First-principles data

| crystal | space group | case | functional | remark | result |
|---|---|---|---|---|---|
| amorphous HfO2 with 6.7×10¹⁴ OH/cm² | - | reaction C4H9S* + H* → BuSH at a full inhibitor layer of butanethiol (bound by BuSH + OH* → C4H9S* + H2O; 3.3 per nm²), 1.19 nm² cell | r²SCAN+rVV10 | this method missed its lab check on layers' densities and losses; one patch of a glass that a learned potential made | energy barrier 0.96 eV; ΔE_rxn (adsorbed products) 0.95 eV; ΔEr (gaseous product desorbed) 2.36 eV; by-product desorption energy 1.41 eV |
| AlH2–acac bond cleavage in AlH2(acac)*, leaving AlH2* and acac*, on Mo(110) | - | acac: acetylacetonate | rev-vdW-DF2 | this method puts whole depositions too far uphill | ΔrE for separately adsorbed species 0.16 eV |
| Co | P6_3/mmc | in compression along [0001], other stresses relaxed | RPBE | - | compressive Cauchy stress at a compressive strain of 12% 43.2 GPa; compressive Cauchy stress at a compressive strain of 14% 45.2 GPa; compressive Cauchy stress at a compressive strain of 16% 44.6 GPa; compressive Cauchy stress at a compressive strain of 18% 38.4 GPa |
| V_O in TiN(001)/m-ZrO2(010)/TiN(001) with 5.5 additional O/nm² | - | 4.6 Å from the electrode's outer plane at interface 1, in the monoclinic ZrO2, at a site bonded to 3 Zr, 9.2×10¹³ per cm² | r²SCAN | one site in one model; includes a wider rearrangement of the stack; not checked against measurements | defect formation energy at the electrode Fermi level, referenced to O2 molecules 4.67 eV; scavenging energy to move this site's O into the electrode (negative if favourable), on an inner site of the electrode's N, which is pushed towards the interface or into it 3.81 eV; gettering energy of this site's O at pre-existing N vacancies in the electrode (negative = favorable) -0.18 eV; segregation energy of this site's O to the nearer interface (negative = segregation favored) 2.74 eV |